Calculated properties

At the DFT-r2SCAN level, NbMoAs4 (space group P2/m) (+1.5% shear strain between [010] and [001]) shows a density of states within about 0.4 eV of the Fermi level of 0.337 states/eV per atom, an energy relative to the unstrained cell of 1.456 meV/atom and a shear stress of 1.769 GPa.
At the DFT-HSE06 level, FeCoNi4 (space group P2_1/m) shows a density of states within about 0.4 eV of the Fermi level of 0.299 states/eV per atom, a spin polarisation near the Fermi level of -26.91 % and a largest spin moment on one atom of 3.356 μB.